First-principles data

According to r2SCAN, YScCu2Zn2P4 (P3m1) has a density of 5.05 g/cm³, an energy above competing phases of 4 meV/atom and a cohesive energy of 4.11 eV/atom.
According to r2SCAN, LuNi2Al3 (#191) has a density of 6.79 g/cm³, an energy above competing phases of 36 meV/atom, a cohesive energy of 4.71 eV/atom and a states at Fermi level of 0.45 per eV per atom.
According to r2SCAN, Ta6Au5C4 (R-3m) has a density of 16.24 g/cm³, an energy above competing phases of 33 meV/atom, a cohesive energy of 6.79 eV/atom and a states at Fermi level of 0.46 per eV per atom.
According to r²SCAN+rVV10, La4Ir9B2 (#164) has a density of 15.12 g/cm³, an energy above competing phases of 7 meV/atom, a cohesive energy of 7.28 eV/atom and a states at Fermi level of 0.34 per eV per atom.
According to r2SCAN, Lu2Sc4ReN8 (#12) has a density of 7.47 g/cm³, an energy above competing phases of 97 meV/atom, a cohesive energy of 6.34 eV/atom and a states at Fermi level of 0.25 per eV per atom.
At the r2SCAN level, TiFePt2 (#139) shows a density of 14.20 g/cm³, an energy above competing phases of -22 meV/atom, a cohesive energy of 5.94 eV/atom and a states at Fermi level of 0.53 per eV per atom.
At the B3LYP level, Cd11Zn12BO23N (#146) shows a density of 6.06 g/cm³ and an energy above competing phases of 101 meV/atom.
At the r²SCAN+rVV10 level, Ba4Nd4Cd4HF (#82) shows a density of 5.89 g/cm³ and a states at Fermi level of 0.692 per eV per atom.